Computed values

Measurements on GeTe (R3m) find a formation enthalpy of -33.5 kJ/mol. We ran r2SCAN+rVV10 on GeTe (Pnma) and found that its ΔHf is -0.01 eV atom⁻¹.